First-principles data

Q: What does r²SCAN give for BaAl2SiS6 (P1)?
A: The Ba RMS displacement per axis at 298 K is 0.144 Å, the Al RMS displacement per axis at 298 K is 0.098 Å, the Si RMS displacement per axis at 298 K is 0.093 Å and the S RMS displacement per axis at 298 K is 0.106 Å.

Q: What does r²SCAN with HSE06 band edges give for Sb on Sm's site in Sr2SmSbO6 (P21/c) (in the growth that favours it most) (remark: further charges may be stable)?
A: The defect formation energy at the valence band maximum (q = 0) is 1.24 eV.

Q: What does r²SCAN give for the 193Ir Mössbauer spectrum of SrNiIrGe2 (I-4m2)?
A: The Mössbauer quadrupole splitting of iridium is -1.12 mm/s, the main component Vzz of the EFG tensor at Ir is -7.23 ×10²¹ V/m² and the Ir quadrupolar asymmetry parameter ηQ is 0.00.

Q: What does r²SCAN+U give for CaYMo2O8 (I-4) (at 300 K)?
A: The κL is 3.0 W/(m K), the lattice thermal conductivity κl in the absence of isotopic disorder is 3.0 W/(m K), the phonon thermal conductivity for a grain size of 100 nm is 2.5 W/(m K), the thermal diffusivity of the lattice is 1.2 mm²/s, the volumetric specific heat at constant volume is 2.49 MJ/(m³ K) and the specific-heat-weighted anharmonic phonon linewidth in percent of frequency is 3.1.

Q: What does r²SCAN with spin–orbit coupling give for BaMnO2I (Cmcm)?
A: The Mn orbital moment for magnetization along the c axis is 0.000 μ_B and the I orbital moment for magnetization along the c axis is 0.005 μ_B.

Task: estimate the r²SCAN result for rocksalt NpN.
Answer: formation energy -1.57 eV per atom
In the lab, it shows a formation enthalpy of -305 kJ/mol (298.15 K, assessed value, from vaporisation data near 2000 K, vapour pressure measurements).

Task: estimate the r²SCAN shifted to the HSE06 gap result for ThCr2Si2-type RbCo₂Se₂ (I4/mmm).
Answer: calculated absorption edge offset above Eg 0.12 eV, direct absorption onset at α = 10 μm⁻¹ 1.85 eV, direct optical absorption coefficient α at λ = 589 nm 28 per μm and theoretical maximum power conversion efficiency of a 0.5 μm thick solar cell from direct absorption 28.4 %

Q: What does HSE give for a silver dopant on a tantalum site in non-crystalline Ta–O (28.6 at.% Ta and 71.4 at.% O) (remark: this method failed its lab check; a learned potential made the glass)?
A: The CTL standard deviation across sites, (-1/-2), relative to E_VBM is 0.63 eV, the CTL standard deviation across sites, (-2/-3), relative to E_VBM is 0.42 eV, the CTL standard deviation across sites, (-3/-4), relative to E_VBM is 0.30 eV, the CTL standard deviation across sites, (-1/-3), relative to E_VBM is 0.44 eV, the CTL standard deviation across sites, (-2/-4), relative to E_VBM is 0.32 eV and the CTL standard deviation across sites, (-1/-4), relative to E_VBM is 0.34 eV.

Q: What does r²SCAN give for monoclinic Ag₂Ga₂SeS₃ (C2)?
A: The hole polaron effective mass is 0.76 m_e.

Q: What does r²SCAN+rVV10 shifted to the HSE06 gap give for orthorhombic CsAuPaS₃ (Cmcm)?
A: The static refractive index n(0) is 2.29, the electronic part of the relative permittivity (εel) is 5.24, the refractive index at 589 nm is 2.40, the long-wavelength birefringence is 0.235, the birefringence at 589 nm is 0.313 and the direct absorption onset at α = 1 μm⁻¹ is 2.48 eV.

Task: estimate the r²SCAN result for orthorhombic HfTi₅Pt₆ (Cmmm).
Answer: Curie temperature 152 K and paramagnetic Curie–Weiss temperature 239 K

Q: What does HSE06 with spin–orbit coupling give for trigonal Sr₃Te₂S (P3̄m1)?
A: The undoped electrical conductivity over relaxation time at 900 K is 1.1e-05 ×10¹⁸ per Ω m s.